Computed values

[DFT (r2SCAN)] hexagonal tantalum diboride (TaB₂) (space group P6/mmm, No. 191), one H atom captured by the B monovacancy, H with 3 Ta and 4 B neighbors (remark: the real crystal is probably full of vacancies, unlike this ideal one): lowest of the three local vibrational mode energies of H (host atoms fixed) = 118 meV, intermediate ħω of the three localized H modes in a rigid host lattice = 148 meV, vibrational quantum hν of H in a rigid host (stiffest of three modes) = 148 meV
[DFT (r2SCAN)] cubic hafnium carbide (HfC) (space group Fm-3m, No. 225), one H atom captured by the C monovacancy, H coordinated by 6 Hf: lowest of the three local vibrational mode energies of H (host atoms fixed) = 92 meV, intermediate ħω of the three localized H modes in a rigid host lattice = 92 meV, vibrational quantum hν of H in a rigid host (stiffest of three modes) = 92 meV
[DFT (r2SCAN)] MoN (space group Pnma), H migration by the interstitial mechanism, at the highest saddle for diffusion along [010], H next to 1 N, host N displaced off the lattice sites: lower H vibrational frequency ħω normal to the jump path in a rigid host lattice = 188 meV, energy ħω of the higher of the two H modes transverse to the diffusion path (frozen lattice) = 366 meV
[DFT (r2SCAN)] hexagonal rhenium (Re) (space group P6₃/mmc, No. 194), H interstitial (Hᵢ), most stable position, H coordination: 6 Re: lowest of the three local vibrational mode energies of H (host atoms fixed) = 91 meV, intermediate ħω of the three localized H modes in a rigid host lattice = 120 meV, vibrational quantum hν of H in a rigid host (stiffest of three modes) = 120 meV
[DFT (r2SCAN)] hexagonal vanadium disilicide (VSi₂) (space group P6₂22, No. 180), H interstitial (Hᵢ), another low-energy site, H coordinated by 2 V and 2 Si, 1.62 Å from the closest ideal Si lattice site: lowest of the three local vibrational mode energies of H (host atoms fixed) = 129 meV, intermediate ħω of the three localized H modes in a rigid host lattice = 137 meV, vibrational quantum hν of H in a rigid host (stiffest of three modes) = 186 meV
[DFT (r2SCAN)] ZrB2 (space group P6/mmm), H trapped at a vacancy of B, H next to 1 B: lowest of the three local vibrational mode energies of H (host atoms fixed) = 53 meV, intermediate ħω of the three localized H modes in a rigid host lattice = 97 meV, vibrational quantum hν of H in a rigid host (stiffest of three modes) = 240 meV
[DFT (r2SCAN)] trigonal ditungsten carbide (W₂C) (space group P-31m, No. 162), H interstitial (Hᵢ), other low-energy H position, 6 W + 2 C coordination, distance to nearest ideal W site 2.10 Å: lowest of the three local vibrational mode energies of H (host atoms fixed) = 33 meV, intermediate ħω of the three localized H modes in a rigid host lattice = 33 meV, vibrational quantum hν of H in a rigid host (stiffest of three modes) = 129 meV
[DFT (r2SCAN)] cubic vanadium (V) (space group Im-3m, No. 229), H–vacancy complex, H coordinated by 5 V (remark: run without spin, though r2SCAN would give the crystal moments): lowest of the three local vibrational mode energies of H (host atoms fixed) = 101 meV, intermediate ħω of the three localized H modes in a rigid host lattice = 101 meV, vibrational quantum hν of H in a rigid host (stiffest of three modes) = 171 meV